Calculated properties

We ran r²SCAN+U on Ag2Mn3P4O14 in P-1, no. 2 (remark: without LO-TO splitting) and found that its maximum zone-center phonon frequency (no LO-TO splitting) is 1183 cm^-1.
We ran DFT (r2SCAN) on V5S8 in C2/m and found that its percent a-axis strain at 1% volumetric strain is 0.42, its percent change in lattice parameter b per 1% change in volume is 0.30 and its percentage change in lattice constant c for a volume change of 1% is 0.35.